Simulation summary

compound; symmetry; system; theory; remark; result
CoHf2N2; I4/mmm; (001) surface; DFT (r2SCAN); -; work function 3.10 eV
Sr2Ag2Al; Immm; (100) surface; DFT (r2SCAN); on (100), N next to Sr, H to Ag; energy of NH3's fragments side by side in r2SCAN -1.43 eV
CaNb2O4; Pbcm; -; r2SCANh; -; "calculated least direct gap 2.35 eV; calculated band gap with spin-orbit coupling 2.06 eV; density 5.52 g/cm³; energy above competing phases -82 meV/atom"
Sn11OsO24; Pmmm; -; hybrid DFT (HSE06); -; calculated band gap 1.37 eV